Simulation summary

PBE+U predicts that K₂MnFeF₇ (Imma, #74) has a magnetization M of 0.0 μ_B/atom. PBEsol gives ordered Ba₀.₅Sr₀.₅NiRh₂In₄ (P2/m, #10) a Θ_D (elastic) of 223.5 K. MACE-MPA-0 (machine-learned potential) predicts that LaAuAl (C2/m, #12) has a lowest optical phonon frequency at Γ (imaginary shown as negative) of 44.71 cm^-1. PET-OMat-S (machine-learned potential) gives LaRuMnSi₂ (I4̄m2, #119) a lowest optical phonon frequency at Γ (imaginary shown as negative) of 135.2 cm^-1. PBEsol predicts that Ga₇As₄Sb₃ (R3, #146) (remark: without LO-TO splitting) has a top zone-centre optical mode of 254 cm^-1. vdW-DF-cx predicts that CsSnBiBr₆ (P312, #149) has a volume of 43 Å³ per atom. r2SCAN gives In₄Al₃As₄P₃ (R3m, #160) an electron effective mass of 0.09 m_e. HSE06 gives Pt₃AgZn₂ (P4/mmm, #123) an electronic DOS in a window of about ±0.2 eV centered on the Fermi energy of 0.212 states/eV per atom.